Calculations on the ion-pair process [AlH$_3$]2(g) + e⁻ → AlH$_3$⁺(g) + AlH$_3$⁻(g) + e⁻ with ωB97M-V//ωB97X-D3(BJ) (remark: not checked against measurements) yield a thermochemical threshold energy at 0 K of 11.51 eV.